Q: What does transition-state theory on r2SCAN+rVV10 give for the reaction O-H* + Hf(MeCp)2Me(OMe) → O-Hf(MeCp)2Me* + MeOH (Hf(MeCp)2Me(OMe) = methoxo(methyl)bis(methylcyclopentadienyl)hafnium) at a full inhibitor layer of bis(dimethylamino)dimethylsilane (bound by SiMe2(NMe2)2 + H* → SiC4H12N* + C2H7N; 2.1 per nm²) on OH-terminated amorphous SiO2 (4.1 OH nm⁻²) (lateral cell area 1.45 nm², under 10 Pa of gas) (remark: not checked against measurements; one patch of a glass that a learned potential made; the slab has a lower form; with estimated vibrations)?
A: The log10 of the prefactor of the reaction from the adsorbed state in s⁻¹ at 250 °C is 9.1 and the log10 of the rate constant from the adsorbed state in s⁻¹ at 250 °C is -4.8.

Q: What does transition-state theory on r2SCAN+rVV10 give for the reaction N-[C6H12BO2]* + MoO2Cl2 → N-MoOCl2(O[C6H12BO2])* at a full inhibitor layer of pinacolborane (bound by HBpin + H* → BC6H12O2* + H2; 1.7 per nm²) on non-crystalline Si3N4 with 4.3 surface NH2 and 4.3 surface NH per square nanometer (lateral cell area 1.16 nm², under 10 Pa of gas) (remark: not checked against measurements; its edge-sharing tetrahedra may be unusually reactive; one patch of a glass that a learned potential made; the slab has a lower form; with estimated vibrations)?
A: The log10 of the prefactor of the reaction from the adsorbed state in s⁻¹ at 400 °C is 13.2 and the log10 of the rate constant from the adsorbed state in s⁻¹ at 400 °C is 1.4.